1. wurtzite MnO: r²SCAN+U largest atom-resolved magnetic moment 4.01 μB, net magnetization 0.00 T, magnetic energy difference ΔE = E_other − E_FM (lowest-energy other order) -139 meV per magnetic atom; vs observed: MnO (rock-salt, Fm-3m): ordered moment = 4.7 μB (for Mn)
2. BaSrTiTcO6 (space group F-43m): r2SCAN magnetic moment 0.00 μB per atom
3. orthorhombic Cr2Sc3Si3 (space group Cmcm, #63), j: 0.45, double counting: fixed, kelvin: 600: PBEsol+DMFT at 600 K with J = 0.45 eV and a fixed double counting, paramagnetic DMFT bandgap E_g in the PM phase 0.0 eV, ratio of the DMFT effective mass to the band mass 1.8, coefficient of the T-linear electronic heat capacity per formula unit in DMFT 68.4 mJ/(mol K²), largest screened local moment along one axis from paramagnetic DMFT 1.1 μB, largest single-axis instantaneous local moment from dynamical mean-field theory 2.19 μB
4. K3As11 (space group C2): r2SCAN magnetic moment 0.00 μB per atom